Calculated properties

Task: estimate the rev-vdW-DF2 result for SiHI2_ads → SiI2_ads + H_ads on silicon-terminated Mo3Si(110) (remark: not checked against measurements).
Answer: ΔEr (each adsorbed species calculated separately) 0.18 eV

Q: What does ωB97X-D3(BJ) give for the gas-phase reaction MoO2Br2 + Si(OH)2(OSiH3)2 → MoO2(OSi(OH)(OSiH3)2)Br + HBr (second reactant: a molecular model of a geminal silanol; surface modeled: silica) (remark: another of the model's groups binds in the highest saddle, which may lie too low)?
A: The ΔS‡ (298 K, 1 bar, singlet path, vs. separated reactants) is -217.5 J/(mol K) and the zero-point energy correction to the activation enthalpy from separated reactants (singlet pathway) is -7.8 kJ mol⁻¹.

Task: estimate the BEEF-vdW on rescaled rev-vdW-DF2 geometries result for a substitutional Ni impurity at a lattice site 5.2 Å beneath the (110) surface of Rh (remark: the same calculation in rev-vdW-DF2 missed its lab check on pure metals).
Answer: energy change on replacing one Rh with Ni (solid Rh and ferromagnetic solid Ni reservoirs) 0.14 eV

Task: estimate the DFT (PBEsol) result for a Cl substitutional on Si in hafnium disilicide (HfSi2) (Cmcm) (Si (4c), 1NN: Si, 2.39 Å) (remark: not checked against measurements).
Answer: formation energy relative to the most stable Cl site in the extreme Hf-rich limit, where a native defect has zero formation energy 0.00 eV, formation energy relative to the most stable Cl site in the extreme Si-rich limit, where a native defect has zero formation energy 0.00 eV and formation energy relative to the most stable Cl site, at the midpoint of the chemical potential range 0.00 eV